{"compound": "aqueous cleavage of the Si-O bond of Si(CH3)2-O in the ring Si(CH3)2O(SiH2O)3 (a cluster model of a low-k organosilicate) by water (helped by H3PO4)", "system": "direct mechanism with no adduct intermediate, 3 additional explicit waters, etchant concentration 1 mol/L", "method": "LC-ωPBE-D3(BJ)/SMD//B3LYP-D4", "remark": "this method missed its lab check", "Gibbs energy of the reactant complex relative to the separated reactants (25 °C) [kJ/mol]": 18.8, "Gibbs energy of the transition state relative to the separated reactants (Si-O forms, Si-O breaks and 2 H transfers, 25 °C) [kJ/mol]": 98.7, "Gibbs energy of the product complex relative to the separated reactants (25 °C) [kJ/mol]": 30.6}
{"compound": "the aqueous cleavage of the Si-Si bond of Si(NH2)3-SiH3 (a cluster model of silicon-rich nitride) by F⁻", "system": "3 further explicit waters, etchant at 1 mol/L, associative path", "method": "LC-ωPBE-D3(BJ)/SMD//B3LYP-D4", "remark": "this method missed its lab check", "Gibbs energy of the reactant complex relative to the separated reactants (25 °C) [kJ/mol]": 37.3, "Gibbs energy of the first transition state relative to the separated reactants (Si-F forms, 25 °C) [kJ/mol]": 65.0, "Gibbs energy of the first intermediate relative to the separated reactants (adduct, 25 °C) [kJ/mol]": 56.3, "Gibbs energy of the second transition state relative to the separated reactants (Si-Si breaks, 25 °C) [kJ/mol]": 76.7, "Gibbs energy of the second intermediate relative to the separated reactants (with the bond broken and a new group on the center, 25 °C) [kJ/mol]": 51.3, "Gibbs energy of the third transition state relative to the separated reactants (H transfer, 25 °C) [kJ/mol]": 73.0}
{"compound": "Cd–Se bond cleavage in Cd(OH)(H2O)2-SeH (a cluster model of CdSe) by HF in aqueous solution", "system": "3 additional explicit H₂O, etchant at 1 mol L⁻¹, path starting with binding of the new group at the metal center", "method": "ωB97M-V/SMD//B3LYP-D4", "remark": "this method missed its lab check; includes the metal's uptake of water; the metal may hold too few waters", "Gibbs energy of the reactant complex relative to the separated reactants (25 °C) [kJ/mol]": -44.8, "Gibbs energy of the first transition state relative to the separated reactants (Cd-F forms, 25 °C) [kJ/mol]": -31.6, "Gibbs energy of the intermediate relative to the separated reactants (with the bond whole and a new group other than water on the metal, 25 °C) [kJ/mol]": -43.1, "Gibbs energy of the second transition state relative to the separated reactants (Cd-O forms and Cd-Se breaks, 25 °C) [kJ/mol]": 15.6, "Gibbs energy of the product complex relative to the separated reactants (25 °C) [kJ/mol]": 3.6}
{"compound": "aqueous cleavage of the Si-N bond of Si(OPO(OH)2)(OH)2-NHSiH3 (a cluster model of nitride in phosphoric acid) by water (helped by NH3)", "system": "plus 3 explicit H2O, etchant conc. 1 M, proceeding associatively", "method": "ωB97M-V/SMD//B3LYP-D4", "remark": "this method missed its lab check", "Gibbs energy of the reactant complex relative to the separated reactants (25 °C) [kJ/mol]": -56.1, "Gibbs energy of the first transition state relative to the separated reactants (Si-O forms and H transfer, 25 °C) [kJ/mol]": -3.0, "Gibbs energy of the intermediate relative to the separated reactants (adduct, 25 °C) [kJ/mol]": -47.0, "Gibbs energy of the second transition state relative to the separated reactants (Si-N breaks, 25 °C) [kJ/mol]": -44.2, "Gibbs energy of the product complex relative to the separated reactants (25 °C) [kJ/mol]": -81.1}
{"compound": "water-induced Si–Si bond scission in the Si(OH)3-Si(SiH3)3 cluster model of silicon in aqueous solution", "system": "+3 explicit H2O, pure H2O, associative", "method": "ωB97M-V/SMD//B3LYP-D4", "remark": "this method missed its lab check", "Gibbs energy of the reactant complex relative to the separated reactants (25 °C) [kJ/mol]": 9.0, "Gibbs energy of the first intermediate relative to the separated reactants (adduct, 25 °C) [kJ/mol]": 55.2, "Gibbs energy of the second transition state relative to the separated reactants (Si-Si breaks and H transfer, 25 °C) [kJ/mol]": 67.3, "Gibbs energy of the second intermediate relative to the separated reactants (with the bond broken and a new group on the center, 25 °C) [kJ/mol]": 39.3, "Gibbs energy of the third transition state relative to the separated reactants (2 H transfers, 25 °C) [kJ/mol]": 47.1, "Gibbs energy of the product complex relative to the separated reactants (25 °C) [kJ/mol]": -81.7}
{"compound": "aqueous Si(SiH3)3-H + H2O reaction (Si-H cleavage, Si cluster model)", "system": "+4 explicit H2O, pure H2O, associative", "method": "PBE0-D3(BJ)/SMD//B3LYP-D4", "remark": "this method missed its lab check", "Gibbs energy of the reactant complex relative to the separated reactants (25 °C) [kJ/mol]": 25.9, "Gibbs energy of the first transition state relative to the separated reactants (Si-O forms and 2 H transfers, 25 °C) [kJ/mol]": 113.3, "Gibbs energy of the intermediate relative to the separated reactants (adduct, 25 °C) [kJ/mol]": 115.4, "Gibbs energy of the second transition state relative to the separated reactants (Si-H breaks and 2 H transfers, 25 °C) [kJ/mol]": 119.1, "Gibbs energy of the product complex relative to the separated reactants (25 °C) [kJ/mol]": -10.6}
{"compound": "aqueous oxidation of the Si-H bond of Si(OSiH3)2(SiH3)-H (a cluster model of silicon's native oxide) by H2SO5", "system": "microsolvated by 3 additional waters, 1 M etchant with its components preassociated, oxidation via a stepwise route", "method": "r2SCAN-D4/SMD//B3LYP-D4", "remark": "this method missed its lab check", "Gibbs energy of the reactant complex relative to the separated reactants (25 °C) [kJ/mol]": 31.5, "Gibbs energy of the first transition state relative to the separated reactants (Si-O forms and 3 H transfers, 25 °C) [kJ/mol]": 83.0, "Gibbs energy of the second transition state relative to the separated reactants (H-O forms, Si-H breaks, O-O breaks and 3 H transfers, 25 °C) [kJ/mol]": 73.4, "Gibbs energy of the product complex relative to the separated reactants (25 °C) [kJ/mol]": -433.2}
{"compound": "hydrolysis of the Sc–N bond in the ScN cluster model ScF2(H2O)-NHSc(OH)2(H2O) by H2O in aqueous solution", "system": "pure-water hydrolysis, 3 explicit water molecules added", "method": "PBE0-D3(BJ)/SMD//B3LYP-D4", "remark": "this method missed its lab check; includes the metal's uptake of water; the metal may hold too few waters; forms with a further bridge, which can be much lower, were left out", "Gibbs energy of the reactant complex relative to the separated reactants (25 °C) [kJ/mol]": -64.5, "Gibbs energy of the transition state relative to the separated reactants (Sc-N breaks and H transfer, 25 °C) [kJ/mol]": -17.7, "Gibbs energy of the product complex relative to the separated reactants (25 °C) [kJ/mol]": -128.4}
{"compound": "aqueous peracetic acid with HF oxidizing the Ge-Ge bond of the germanium model cluster Ge(OH)3-GeH3", "system": "microsolvated by 3 additional waters, 1 M etchant with its components preassociated, oxidation via a stepwise route", "method": "r2SCAN-D4/SMD//B3LYP-D4", "remark": "this method missed its lab check", "Gibbs energy of the reactant complex relative to the separated reactants (25 °C) [kJ/mol]": 10.1, "Gibbs energy of the first transition state relative to the separated reactants (Ge-F forms, 25 °C) [kJ/mol]": 47.6, "Gibbs energy of the first intermediate relative to the separated reactants (adduct, 25 °C) [kJ/mol]": 9.4, "Gibbs energy of the second transition state relative to the separated reactants (3 H transfers, 25 °C) [kJ/mol]": 50.9, "Gibbs energy of the second intermediate relative to the separated reactants (adduct, 25 °C) [kJ/mol]": 50.4, "Gibbs energy of the third transition state relative to the separated reactants (Ge-O forms, 25 °C) [kJ/mol]": 73.1}
{"compound": "GaCl2(H2O)–NH2 + H3O⁺(aq) (Ga–N acid hydrolysis, GaN cluster model)", "system": "hydrolysis in 1 M etchant with 3 extra explicit solvent waters", "method": "ωB97M-V/C-PCM//B3LYP-D4", "remark": "this method missed its lab check; includes the metal's uptake of water; the metal may hold too few waters", "Gibbs energy of the reactant complex relative to the separated reactants (25 °C) [kJ/mol]": -0.5}
{"compound": "Ge–Ge bond-breaking reaction of N(CH3)4⁺/OH⁻ with GeH(OH)2-GeH3, a cluster model for germanium, in water", "system": "associative route in 1 M pre-associated etchant with 3 extra explicit solvent waters", "method": "LC-ωPBE-D3(BJ)/SMD//B3LYP-D4", "remark": "this method missed its lab check", "Gibbs energy of the reactant complex relative to the separated reactants (25 °C) [kJ/mol]": 4.9, "Gibbs energy of the first transition state relative to the separated reactants (Ge-O forms and 2 H transfers, 25 °C) [kJ/mol]": 36.9, "Gibbs energy of the first intermediate relative to the separated reactants (adduct, 25 °C) [kJ/mol]": 22.4, "Gibbs energy of the second transition state relative to the separated reactants (Ge-Ge breaks, 25 °C) [kJ/mol]": 71.5, "Gibbs energy of the second intermediate relative to the separated reactants (with the bond broken and a new group on the center, 25 °C) [kJ/mol]": 59.4, "Gibbs energy of the third transition state relative to the separated reactants (H transfer, 25 °C) [kJ/mol]": 75.4}
{"compound": "Hf–O bond cleavage in Hf(OH)3-OHf(OH)3 (a cluster model of HfO2) by F⁻ in aqueous solution", "system": "6 additional explicit H₂O, etchant at 1 mol L⁻¹, path starting with binding of the new group at the metal center", "method": "LC-ωPBE-D3(BJ)/SMD//B3LYP-D4", "remark": "this method missed its lab check; includes the metal's uptake of water; the metal may hold too few waters; forms with a further bridge, which can be much lower, were left out", "Gibbs energy of the reactant complex relative to the separated reactants (25 °C) [kJ/mol]": -121.5, "Gibbs energy of the first transition state relative to the separated reactants (Hf-F forms, 25 °C) [kJ/mol]": -88.8, "Gibbs energy of the intermediate relative to the separated reactants (with the bond whole and a new group other than water on the metal, 25 °C) [kJ/mol]": -148.4, "Gibbs energy of the second transition state relative to the separated reactants (Hf-O breaks, 25 °C) [kJ/mol]": -98.2, "Gibbs energy of the product complex relative to the separated reactants (25 °C) [kJ/mol]": -137.5}